Computed values

glassy Al–Y–Zr–O (21.8 at.% Al, 15.8 at.% Y, 2 at.% Zr and 60.4 at.% O)
functional: r2SCAN+rVV10
remark: a learned potential made the glass
harmonic heat capacity (100 K): 0.204 J/(g K)
harmonic heat capacity (150 K): 0.327 J/(g K)
harmonic heat capacity (200 K): 0.428 J/(g K)
harmonic heat capacity (250 K): 0.506 J/(g K)
harmonic heat capacity (300 K): 0.565 J/(g K)
harmonic heat capacity (400 K): 0.643 J/(g K)

glassy Hf–Ta–Al–O (23.8 at.% Hf, 6.5 at.% Ta, 2.3 at.% Al and 67.4 at.% O)
functional: r2SCAN with HSE06's shift
remark: a learned potential made the glass
calculated Tauc gap: 4.870 eV
refractive index at 633 nm: 2.085

glassy Hf–Zr–Si–O (25 at.% Hf, 5.7 at.% Zr, 2.7 at.% Si and 66.7 at.% O)
functional: r2SCAN with HSE06's shift
remark: a learned potential made the glass
calculated Tauc gap: 5.414 eV
refractive index at 633 nm: 2.079

amorphous Si23Se77
functional: r2SCAN+rVV10
remark: a learned potential made the glass
harmonic heat capacity (500 K): 0.357 J/(g K)
harmonic heat capacity (600 K): 0.361 J/(g K)

glassy Zn–Sn–Ga–O (34.4 at.% Zn, 8.1 at.% Sn, 2.7 at.% Ga and 54.8 at.% O)
functional: r2SCAN+rVV10
remark: a learned potential made the glass
density: 5.84 g/cm³

glassy GeSbTe (atomic ratio Ge:Sb:Te = 13:54:33)
functional: r2SCAN+rVV10
remark: a learned potential made the glass
density: 5.942 g/cm³
Young's modulus: 29.425 GPa
mean coordination: 2.950
mean bond length: 2.837 Å
formation energy: 0.071 eV/atom

glassy Si–Ca–P–Al–O (20.5 at.% Si, 6.3 at.% Ca, 5.9 at.% P, 2.1 at.% Al and 65.2 at.% O)
functional: r2SCAN+rVV10
remark: a learned potential made the glass
density: 2.50 g/cm³

an amorphous solid of 30.0% Si, 70.0% Te by atoms
functional: r2SCAN+rVV10
remark: a learned potential made the glass; its conductivities tend to be high
Cahill-Pohl minimum thermal conductivity at 300 K: 0.23 W/(m K)
Cahill-Pohl minimum thermal conductivity at high temperature: 0.23 W/(m K)
longitudinal speed of sound: 2.16 km/s
transverse speed of sound: 1.20 km/s

a-WNiTaP (atomic ratio W:Ni:Ta:P = 30:25:20:25)
functional: r2SCAN
remark: a learned potential made the glass
harmonic heat capacity (100 K): 0.127 J/(g K)
harmonic heat capacity (150 K): 0.162 J/(g K)
harmonic heat capacity (200 K): 0.182 J/(g K)
harmonic heat capacity (250 K): 0.194 J/(g K)
harmonic heat capacity (300 K): 0.201 J/(g K)
harmonic heat capacity (400 K): 0.208 J/(g K)

glassy GeSbTeSe (atomic ratio Ge:Sb:Te:Se = 48:5:18:29)
functional: r2SCAN
remark: a learned potential made the glass
static dielectric constant: 24.583

glassy Si–B–O–N (28.6 at.% Si, 8.5 at.% B, 48.4 at.% O and 14.5 at.% N)
functional: r2SCAN+rVV10
remark: a learned potential made the glass
harmonic heat capacity (500 K): 1.01 J/(g K)
harmonic heat capacity (600 K): 1.09 J/(g K)

glassy Zr–Hf–Sc–Ta–O (19.4 at.% Zr, 5 at.% Hf, 4.7 at.% Sc, 4.3 at.% Ta and 66.6 at.% O)
functional: r2SCAN+rVV10
remark: a learned potential made the glass
density: 6.33 g/cm³

amorphous B64Ca36 oxide
functional: r2SCAN with HSE06's shift
remark: a learned potential made the glass
calculated Tauc gap: 6.864 eV
refractive index at 633 nm: 1.623

amorphous Al45La32Hf23 oxide
functional: r2SCAN+rVV10
remark: a learned potential made the glass
electronic dielectric constant: 3.57
static dielectric constant: 15.7

amorphous Nb69Ta18Ti13 oxide
functional: r2SCAN+rVV10
remark: a learned potential made the glass; the cells have voids
harmonic heat capacity (100 K): 0.185 J/(g K)
harmonic heat capacity (150 K): 0.278 J/(g K)
harmonic heat capacity (200 K): 0.350 J/(g K)
harmonic heat capacity (250 K): 0.405 J/(g K)
harmonic heat capacity (300 K): 0.446 J/(g K)
harmonic heat capacity (400 K): 0.499 J/(g K)

amorphous Ge15Te78Se7
functional: r2SCAN+rVV10
remark: a learned potential made the glass
density: 5.46 g/cm³

amorphous Y2O3, electrons trapped by the film itself, mean over sites
functional: HSE06
remark: this method failed its lab check; a learned potential made the glass
transition level above valence band (0/-1): 4.74 eV
transition level below conduction band (0/-1): 0.46 eV
transition level above valence band (-1/-2): 4.90 eV
transition level below conduction band (-1/-2): 0.29 eV
transition level above valence band (0/-2): 4.82 eV
transition level below conduction band (0/-2): 0.37 eV

glassy SiBC:H (25 at.% Si, 58 at.% B, 8 at.% C and 9 at.% H, density 1.872 g/cm³)
functional: r2SCAN+rVV10
remark: a learned potential made the glass; this method failed its lab check; its conductivities tend to be low
Allen-Feldman thermal conductivity (100 K): 0.314 W/(m K)
Allen-Feldman thermal conductivity (150 K): 0.456 W/(m K)
Allen-Feldman thermal conductivity (200 K): 0.554 W/(m K)
Allen-Feldman thermal conductivity (250 K): 0.620 W/(m K)
Allen-Feldman thermal conductivity (400 K): 0.724 W/(m K)
Allen-Feldman thermal conductivity (500 K): 0.755 W/(m K)

glassy GeTeSe (atomic ratio Ge:Te:Se = 32:33:35)
functional: r2SCAN+rVV10
remark: a learned potential made the glass; this method failed its lab check; its conductivities tend to be low
Allen-Feldman thermal conductivity (100 K): 0.122 W/(m K)
Allen-Feldman thermal conductivity (150 K): 0.128 W/(m K)
Allen-Feldman thermal conductivity (200 K): 0.130 W/(m K)
Allen-Feldman thermal conductivity (250 K): 0.132 W/(m K)
Allen-Feldman thermal conductivity (400 K): 0.133 W/(m K)
Allen-Feldman thermal conductivity (500 K): 0.133 W/(m K)

glassy Si–Li–B–O (22.6 at.% Si, 8.6 at.% Li, 7.8 at.% B and 61.1 at.% O)
functional: r2SCAN
remark: a learned potential made the glass
static dielectric constant: 4.698

glassy Sn–Ga–In–O (25.5 at.% Sn, 5.9 at.% Ga, 3.5 at.% In and 65.1 at.% O)
functional: r2SCAN+rVV10
remark: a learned potential made the glass
density: 6.306 g/cm³
Young's modulus: 119.250 GPa
mean coordination of the cations: 5.665
mean bond length: 2.054 Å
formation energy: -1.769 eV/atom

glassy Al–Hf–Ta–O (21.9 at.% Al, 11.3 at.% Hf, 3.3 at.% Ta and 63.6 at.% O)
functional: r2SCAN+rVV10
remark: a learned potential made the glass; this method failed its lab check; its conductivities tend to be low
Allen-Feldman thermal conductivity at 300 K: 0.912 W/(m K)
thermal diffusivity at 300 K: 0.368 mm²/s

glassy SiCNO (atomic ratio Si:C:N:O = 65:8:18:9, density 2.671 g/cm³)
functional: r2SCAN+rVV10
remark: a learned potential made the glass; this method failed its lab check; its conductivities tend to be low
Allen-Feldman thermal conductivity (600 K): 0.961 W/(m K)

glassy Al–Hf–Si–O (17 at.% Al, 14.1 at.% Hf, 5.1 at.% Si and 63.8 at.% O)
functional: r2SCAN+rVV10
remark: a learned potential made the glass; this method failed its lab check; its conductivities tend to be low
Allen-Feldman thermal conductivity (600 K): 1.09 W/(m K)